First-principles data

Formula & Case & Method & Remark & Solution energy E_sol (gas-phase reference, negative = bound) [eV] & Zero-point vibrational energy (ZPVE) correction to the solution energy [eV] \\
\hline
As2Se3 (amorphous) & one CO molecule, min.-energy site, 1 cell, d(center–nearest atom) = 2.67 Å in pristine glass, min. contact d(C···Se) = 3.16 Å & r2SCAN+rVV10 & not checked against measurements; a learned potential made the glass & -0.10 & 0.03 \\